Calculated properties

[vdW-DF2] β-MnS [F-43m] (remark: in its own antiferromagnetic order): magnetic moment = 0.0 μB/atom
[PBE0] rock-salt RbI [Fm-3m], on the r2SCAN+rVV10 structure: calculated direct band gap = 5.62 eV; vs observed: band gap = 6.37 eV
[HLE17] RbAuCl₄ (rubidium tetrachloroaurate) [C2/c, No. 15], after r2SCAN+rVV10 structural relaxation: calculated direct band gap = 2.01 eV
[r2SCAN0] MgFe₂O₄ (magnesium ferrite) [Imma, No. 74] (remark: without LO-TO splitting): highest optical phonon frequency at Γ = 747 cm⁻¹